Calculated properties

Co<sub>2</sub>Pt<sub>3</sub>Si<sub>10</sub> in I4/mmm / GGA-PBE / average DOS within approximately ±0.4 eV of the Fermi level 0.193 states/eV per atom
Pt<sub>4</sub>Ge<sub>3</sub>Si<sub>3</sub> in Pm, +2.25% shear, axes [100] and [001] / GGA-PBEsol / average DOS within approximately ±0.4 eV of the Fermi level 0.250 states/eV per atom / energy difference ΔE with respect to the unstrained lattice 2.599 meV atom⁻¹ / shear stress 2.218 GPa
NbSeS in P-6m2 / DFT-LDA (remark: doubtful) / average DOS within approximately ±0.4 eV of the Fermi level 0.705 states/eV per atom
BaMnZn<sub>2</sub> in P4/mmm, spins antiparallel between neighbouring (001) planes / GGA-PBE / average DOS within approximately ±0.4 eV of the Fermi level 0.664 states/eV per atom / maximum local spin moment 3.547 μ_B / energy referenced to the solution from a ferromagnetic initial guess -6.99 meV per Mn atom
Ir3Co in Cmmm, +1.5% biaxial strain in the (001) plane / GGA-PBE / average DOS within approximately ±0.4 eV of the Fermi level 1.198 states/eV per atom / maximum local spin moment 1.522 μ_B
TaCoAl<sub>2</sub> in Fmmm, -1.6% strain applied along the [010] axis / GGA-PBEsol / average DOS within approximately ±0.4 eV of the Fermi level 0.943 states/eV per atom / maximum local spin moment 0.933 μ_B / energy difference ΔE with respect to the unstrained lattice 2.760 meV atom⁻¹ / σ<sub>uniaxial</sub> (tensile > 0) -3.961 GPa
ReSO6 in I4/mmm, at 7.5 GPa / PW91 / average DOS within approximately ±0.4 eV of the Fermi level 0.274 states/eV per atom
Au<sub>4</sub>Ga<sub>7</sub>Al in Amm2 / GGA-PBEsol / average DOS within approximately ±0.4 eV of the Fermi level 0.284 states/eV per atom
La<sub>2</sub>MgIn<sub>9</sub> in P-3m1, +1.5% biaxial strain parallel to (0001) / r2SCAN+rVV10 / average DOS within approximately ±0.4 eV of the Fermi level 0.489 states/eV per atom
CoNi4Si10 in I4/m, -2% biaxial strain in the (001) plane / LAK / average DOS within approximately ±0.4 eV of the Fermi level 0.171 states/eV per atom
E-phase TiNiSi / BLYP / average DOS within approximately ±0.4 eV of the Fermi level 0.558 states/eV per atom
V4FeS8 in F-43m / SCAN / average DOS within approximately ±0.4 eV of the Fermi level 0.599 states/eV per atom / electron spin polarization in an energy window around E<sub>F</sub> 6.86 % / maximum local spin moment 3.432 μ_B
Ag9InSnSb in P4mm, +1.6% uniaxial strain along [110] / GGA-PBEsol / average DOS within approximately ±0.4 eV of the Fermi level 0.311 states/eV per atom
TiMn<sub>2</sub> in P6<sub>3</sub>/mmc, lattice parameters set to HfMn<sub>2</sub> values / GGA-PBE / average DOS within approximately ±0.4 eV of the Fermi level 1.368 states/eV per atom
ZrTi<sub>5</sub>N<sub>6</sub> in C2/m, under biaxial strain of +2% in the (001) plane, other dimensions fixed / LAK / average DOS within approximately ±0.4 eV of the Fermi level 0.434 states/eV per atom
Ta<sub>3</sub>CN<sub>2</sub> in C2/m, +0.5% strain applied along the [100] axis / r2SCAN meta-GGA / average DOS within approximately ±0.4 eV of the Fermi level 0.340 states/eV per atom / energy difference ΔE with respect to the unstrained lattice 0.291 meV atom⁻¹ / σ<sub>uniaxial</sub> (tensile > 0) 1.951 GPa